Computed values

At the r²SCAN+rVV10 level, RbSnBr$_2$F in P2$_1$/m, No. 11 shows a F-site V$_{zz}$ of 8.70 ×10²¹ V/m² and a η of the EFG at F of 0.04.